Formula, System, Theory, Remark, Molecular adsorption energy (negative if bound) [eV]
a-Al2O3 (7.2 OH/nm²), "MoCl5 adsorbed on a full inhibitor layer of acetic acid (bound by AcOH + OH* → C2H3O2* + H2O; 5.4 per nm²), less one molecule per cell,, surface cell area 1.11 nm²", rev-vdW-DF2//r2SCAN+rVV10, not checked against measurements; includes a rearrangement of the surface; one patch of a glass that a learned potential made; the reference layer relaxed to a lower form; the slab has a lower form, -1.02
pristine W(110), "tris(dimethylamino)silane adsorbed on a full inhibitor layer of butanethiol (bound by BuSH → C4H9* + S* + ½ H2; 2.7 per nm²), surface cell area 1.48 nm²", optB88-vdW//r2SCAN+rVV10, not checked against measurements, -1.09
bare TiN(100) surface, "tetrakis(ethylmethylamido)hafnium adsorbed, surface cell area 1.16 nm²", RPBE//r2SCAN+rVV10, not checked against measurements; crowded by its periodic images, 1.39
a-Si3N4 with 4.3 NH2/nm² and 4.3 NH/nm², "tetrakis(dimethylamido)hafnium adsorbed on a full inhibitor layer of dichlorodimethylsilane (bound by SiMe2Cl2 + H* → SiC2H6Cl* + HCl; 2.6 per nm²), less one molecule per cell,, surface cell area 1.16 nm²", optB88-vdW//r2SCAN+rVV10, not checked against measurements; one patch of a glass that a learned potential made; the slab has a lower form, -1.13
a-SiO2 (4.1 OH/nm²), "FC6H4NH2 adsorbed, surface cell area 1.45 nm²", ωB97M-V//r2SCAN+rVV10, not checked against measurements; one patch of a glass that a learned potential made; the slab has a lower form, -1.15
pristine Cu(111), "RuO4 adsorbed on a full inhibitor layer of butylamine (bound by BuNH2 → C4H10N* + ½ H2; 6.1 per nm²), surface cell area 1.48 nm²", r2SCAN+rVV10, "not checked against measurements; it binds more strongly between the inhibitors; the adsorbed precursor is ionized, so this holds only at about one per cell", -0.85
pristine Ru(0001), "(benzene)(1,3-cyclohexadiene)ruthenium adsorbed on a full inhibitor layer of bis(dimethylamino)dimethylsilane (bound by SiMe2(NMe2)2 → SiC6H17N2* + ½ H2; 1.9 per nm²), less one molecule per cell,, surface cell area 1.57 nm²", rev-vdW-DF2//r2SCAN+rVV10, not checked against measurements, -1.63
pristine Mo(110), "MoCl5 adsorbed on a full inhibitor layer of acetylacetone (enol) (bound by Hacac → C5H7O2* + ½ H2; 3.3 per nm²), less one molecule per cell,, surface cell area 1.54 nm²", r2SCAN+rVV10, not checked against measurements, -3.76
"amorphous HfO2 with 6.7 OH per nm², carrying the product of O-H* + RuCp2 → O-Ru(C5H5)* + CpH", "H2 adsorbed, surface cell area 1.19 nm²", ωB97M-V//r2SCAN+rVV10, not checked against measurements; one patch of a glass that a learned potential made; the reference surface relaxed to a lower form, -0.26
wurtzite CoO(0001) with 5.7 bridging OH per nm² (a model of native cobalt oxide), "bis(ethylcyclopentadienyl)ruthenium adsorbed on a full inhibitor layer of butanethiol (bound by BuSH + OH* → C4H9S* + H2O; 5.7 per nm²), less one molecule per cell,, surface cell area 1.40 nm²", r2SCAN+rVV10, not checked against measurements, -0.61
a-TiO2 (4.1 OH/nm²), "Hf(NO3)4 adsorbed, surface cell area 1.46 nm²", r2SCAN+rVV10, not checked against measurements; one patch of a glass that a learned potential made, -1.83
AlN(0001) slab in which three of every four top aluminum atoms carry NH2 and the fourth carries NH3, "tetraisopropoxohafnium adsorbed, surface cell area 1.00 nm²", optB88-vdW//r2SCAN+rVV10, not checked against measurements; crowded by its periodic images; the polar slab has an unscreened field, -1.63